According to PBEsol ΔSCF on r²SCAN+rVV10 geometries, a C atom (bonded to H, 2 C and Mg; C-C 1.40 to 1.43 Å, C-Mg 2.42 Å) of intact adsorbed MgCp2 on a-Al2O3 with F coverage of 7.2 nm⁻² (surface coverage 0.90 nm⁻²) (remark: not checked against measurements; one small patch, and a learned potential made the glass; the surface is metastable, as it has a lower form; partly dissociated, with a bond stretched by over 18%; a bond of the surface opens) has a C 1s XPS chemical shift vs. C bonded to H, 2 C and Mg in gaseous Cp2Mg of 0.76 eV. At the PBE0-D3(BJ)/SMD//B3LYP-D4 level, the wet-etch reaction in which aqueous HF2⁻ breaks the Si-Si bond of silicon modeled as a SiH(SiH3)2-SiH3 cluster (2 extra explicit H2O, [etchant] = 1 M, associative pathway) (remark: this method missed its lab check) shows a ΔG(separated reactants → product complex) at 25 °C of -22.7 kJ/mol. According to DFT-PBEsol, the band of the bend of GeH bonded to three Ge (8 modes per cell) at the reacting site after the step Ge-H* + MoO2Cl2 → Ge-MoO2Cl* + HCl on Ge(111) with a full monolayer of H in on-top sites (computational cell 1.2 nm² in area) (remark: the product may have lower forms) has a harmonic freq. (intensity-weighted avg.) of 540 cm-1. At the ωB97M-V/SMD//B3LYP-D4 level, the wet chemical oxidation of the Si-Ge bond in SiGe (cluster model Si(GeH3)(OH)2-GeH3) by HO2⁻ in water (extra explicit H2O: 4, etchant: 1 mol/L, reaction type: multistep oxidation) (remark: this method missed its lab check) shows a reactant complex (RC) electronic energy relative to infinitely separated reactants of -76.9 kJ/mol, an electronic energy of transition state 1 (silicon–oxygen bond formation) referenced to the infinitely separated reactants of -48.8 kJ/mol, a ΔE_elec of the intermediate (adduct) vs. separated reactants of -73.0 kJ/mol, a ZPE-uncorrected electronic energy of TS2 relative to separated reactants, Ge-O forming, Si-Ge and O-O breaking plus H transfer of -43.2 kJ/mol and an electronic energy ΔE of the product complex referenced to the free reactants of -546.0 kJ/mol. According to DFT-r2SCAN, (111) cleavage with Zn replacing Ir atoms at the fracture plane in Ir (space group Fm-3m) (1 Zn per 4 primitive in-plane unit cells (planar density 3.91 × 10¹⁴ cm⁻²), electrically neutral cell, fracture plane between layers 2.22 Å apart, Zn inside the crystal before fracture) has a net Bader charge of zinc of 0.76 e, a closest Zn-Ir contact of 2.721 Å and a sheet-normal dilatation of 0.01 Å. According to PBEsol on r²SCAN geometries, Sc on Ta's site in Ta4N5 (space group I4/m) (rich limits set by the pure elements or spontaneous vacancies, ignoring other compounds) (remark: not checked against measurements) has a defect formation energy of dissolved Sc, Ta-rich chemical potentials, bulk Sc reference of -1.58 eV and a defect formation energy of dissolved Sc, N-rich chemical potentials, bulk Sc reference of -4.42 eV. At the rev-vdW-DF2 level, Ru(dmbd)(CO)3 adsorbed on Al-terminated RuAl(100) precovered with 6.2 CH3 per nm² (1.61 nm² cell, dmbd: 2,3-dimethylbutadiene) (remark: this method missed its lab check on clean surfaces) shows an adsorption energy (negative values indicate binding) of -0.64 eV. At the DFT-r2SCAN level, a Ga atom (with a share of the trapped electrons; neighbours O at 1.81, 1.92 and 1.95 Å; nearest metal Ga at 2.45 Å; 4.79 Å from the defect) at interstitial H (charge -1; as a hydroxyl; nearest metals Ga at 2.4 Å, Ga at 2.5 Å, Ga at 2.7 Å, Ga at 2.9 Å and Ga at 3.2 Å) in glassy Ga2O3 (remark: not checked against measurements; a learned potential made the glass; metals trap two of the electrons; includes a lasting rearrangement of the glass; without the cell's charged background, about 0.2 eV higher per unit of positive charge; with the core hole its sign may differ) shows a Ga 1s XPS binding energy shift (initial-state approximation) referenced to the mean of all Ga sites in the defect-free film of -0.53 eV and an initial-state Ga 1s core-level binding energy shift relative to the same atom in the defect-free structure of 0.06 eV. At the r²SCAN ΔSCF on r²SCAN+rVV10 geometries level, a Cl atom (bonded to Sn; one of 2 alike) of intact adsorbed SnCl4 on hydroxylated m-HfO2(-111) slab with 2.3 singly coordinated and 2.3 bridge-bonded OH groups per nm² of surface (surface coverage 0.76 nm⁻²) (remark: not checked against measurements; a bond of the surface opens) shows a Cl 2p3/2 binding energy shift relative to Cl bonded to Sn in gas-phase SnCl4 of -2.36 eV, a Cl 2p3/2 BE shift, initial-state part (reference: Cl bonded to Sn in gas-phase SnCl4) of -1.09 eV and a final-state relaxation contribution to the Cl 2p3/2 chemical shift from chlorine bonded to tin in the free SnCl4 molecule of -1.27 eV. According to DFT-r2SCAN, an O atom (bonded to 3 Ga; 3.50 Å from the defect) at interstitial H (charge -1; as a hydroxyl; nearest metals In at 2.5 Å, Ga at 2.6 Å, Ga at 2.6 Å, In at 3.0 Å and Ga at 3.2 Å) in amorphous In-Ga-O with In:Ga = 1:5 (remark: such values missed their lab check; a learned potential made the glass; metals trap two of the electrons, and in HSE06 such forms are almost never as stable as charge +1) has a ¹⁷O quadrupole coupling constant (C_Q) of 4.92 MHz and an asymmetry ηQ of the quadrupole coupling tensor of 0.73. According to HISS + one-dimensional multiphonon theory with HSE06 coupling, an oxygen divacancy in ordered Hf0.5Zr0.5O2 (space group Pc) (O sites coordinated by 2 Hf + 1 Zr (mean bond 2.11 Å) and by 2 Hf + 2 Zr (mean bond 2.19 Å), magnetic moment 0 μB for q = -2 and 1 μB for q = -3) (remark: one charge is never the lowest (negative U); the carrier changes its orbital on the way; such values missed their lab check badly, and real capture can be far faster) has a direct nonradiative multiphonon electron capture cross section at room temperature, initial charge state -2 of 1.4e-18 cm². At the RPBE//r²SCAN+rVV10 level, the removal of one surface atom as CF4(g) on 4H-SiC(000-1) with one H on each top C atom, after adsorbing 6.1 HF per nm² (periodic surface cell, 0.98 nm² in area) (remark: not checked against measurements; a rebuilt layer, which a real surface needn't reach; an upper bound; on the hexagonally stacked one of this polytype's two terraces) shows a removal energy of the most easily removed site found, with surface species providing any ligands of 8.85 eV. At the DFT-PBEsol level, a Cr adatom on bare InP(110) (remark: the same calculation in r2SCAN+rVV10 missed its lab check on barriers; the adatom is metastable, as it's lower once it enters or rearranges the surface; it may sink or react before it hops; it lies within the top layers, so is no ordinary adatom) shows an Ea for hopping along the fast-diffusion direction of 0.444 eV. At the r²SCAN ΔSCF on r²SCAN+rVV10 geometries level, an F atom (in F5W; bonded to W; one of 5 alike) of the adsorbed product of the step O-H* + WF6 → O-WF5* + HF on AlN(10-10) surface with every topmost Al capped by one OH and every topmost N by one H (surface coverage 1.08 nm⁻²) (remark: not checked against measurements; the surface is metastable, as it has a lower form; the product may have lower forms) shows a F 1s binding energy shift relative to F bonded to W in gas-phase WF6 of -2.47 eV, a F 1s BE shift, initial-state part (reference: F bonded to W in gas-phase WF6) of -1.20 eV and a final-state relaxation contribution to the F 1s chemical shift from fluorine bonded to tungsten in the free WF6 molecule of -1.27 eV. At the DFT-HSE06 level, •Si≡(Ge,O,Si) dangling bond near the interface of the HfO2/SiO2/Si0.5Ge0.5(001) stack with the Si0.5Ge0.5 strained to Si (0.4 Å into the Si0.5Ge0.5 from interface 4, the lower (001) face of Si0.5Ge0.5 against SiO2, total charge 0, reaction: among the atoms of Si• + HF, a step that breaks Hf-F and forms Si-F) (remark: one path at one site in one model; the reactants have a lower arrangement; not checked against measurements) shows an energy of the initial state with respect to the neutral dangling bond plus free HF of -1.80 eV. At the PBE0-D3(BJ)/SMD//B3LYP-D4 with no outer waters level, the aqueous conversion of [Cd(C4H4O6)(OH)(H2O)2]⁻ (distorted octahedral, singlet, ligand bound by 2 alcohol OH and 1 carboxyl O, protonated at coordinated alcohol O ×2) to [Cd(C4H3O6)(H2O)4]⁻ (trigonal prismatic, singlet, ligand bound by 1 alcohol O and 1 carboxyl O, protonated at alcohol O) (balanced by liquid water; ligand, in any protonation state: L-tartrate) (remark: not checked against measurements) shows a standard free energy change ΔG° at 25 °C of 7.1 kJ/mol. According to HSE06 on r²SCAN+rVV10 geometries, HfO2 in the orthorhombic Pbcn structure with 12.5% Ti substitution on the cation sublattice (εxx = εyy = +2% referred to the polar phase's (111) plane, this phase's own lowest-energy orientation, one SQS realization, Hf28Ti4O64) (remark: not checked against measurements) has a computed band gap Eg (counting any defect levels) of 5.02 eV. According to HSE06 on r²SCAN+rVV10 geometries, the tetragonal (P42/nmc) phase of ZrO2 with cation-site Y on 3.12% of cation sites and anion-site H on 1.56% of anion sites (stress-free, Zr31YO63H SQS supercell, one configuration) (remark: not checked against measurements) has a computed band gap Eg (counting any defect levels) of 5.49 eV. At the rev-vdW-DF2 level, the elementary step Al(C2H5)2I* → Al(C2H5)I* + C2H5* over Al/Cu-terminated η2-CuAl(001) with lattice axes ordered b < c < a (remark: this method missed its lab check) shows an ETS − EIS, with the adsorbed reactant as initial state of 0.14 eV and a transition-state energy referenced to the vapor-phase reactant of -1.76 eV. According to r²SCAN+rVV10, the band of the torsion of OH bonded to Ge (mixed with the torsion of OH bonded to Si; the lower in wavenumber of 2 such; one mode per cell) at the reacting site after the step Ge-O-H* + Hf(NMe2)4 → Ge-O-Hf(NMe2)3* + HNMe2 (earlier: GeCl4 binds at O-H and loses Cl as HCl, then H2O replaces the grafted group's Cl with OH, releasing HCl (three times)) on α-cristobalite SiO2(101) surface with 4.9 single silanol groups per nm² (computational cell 1.6 nm² in area) (remark: the product may have lower forms; less sure, as it couples to atoms that were held) has a participation of the named motion in the band of 50 %. At the r²SCAN on r²SCAN+rVV10 geometries level, WSe2 (2H polytype, P63/mmc) containing 6.7×10²⁰ Sb atoms per cm³ on 2.08% of its Se lattice sites (bulk layered compound, periodic impurities in the neutral charge state, lattice vectors from r2SCAN+rVV10 before doping, SOC off) (remark: not checked against measurements) shows a Fermi level depth below the valence band maximum (undoped host, rigid-band approximation, same hole concentration) of 0.294 eV and a g(EF) of the undoped host in the rigid-band model at equal hole concentration of 5.3e+21 per eV per cm³. According to ωB97M-V/SMD//B3LYP-D4, neutral aqueous hydrolysis of SiH2(GeH3)–GeH3 (a cluster mimicking SiGe) at the Si–Ge bond (1 further explicit water, in pure water, direct path with no adduct) (remark: this method missed its lab check) has a free energy of the pre-reaction complex with respect to the isolated reactants at 25 °C of 21.5 kJ/mol, a relative free energy of the TS (Si-O formation, Si-Ge cleavage and H transfer, separated reactants = 0, 25 °C) of 142.5 kJ/mol and a ΔG(separated reactants → product complex) at 25 °C of -33.2 kJ/mol. At the HSE06-D3(BJ) on r²SCAN+rVV10 geometries level, a ZrSSe/SnS2 van der Waals bilayer in AbC CbA stacking, upper ZrSSe layer with S facing SnS2, Se facing vacuum and Zr in between (stacking written from the bottom layer up, anion sites capitalized, lattice mismatch fully accommodated by strain) (remark: not checked against measurements; sensitive to the layer spacing, which this method didn't relax) shows a stacking energy with respect to AbC AcB of 98.46 meV per unit cell. According to DFT-PBEsol, an isolated Ti adatom on Ru(0001) under 1.5% biaxial tensile strain (remark: the same calculation in r2SCAN+rVV10 missed its lab check on metal adatoms) has an adsorption energy referenced to the isolated gas-phase atom (negative if bound) of -6.814 eV.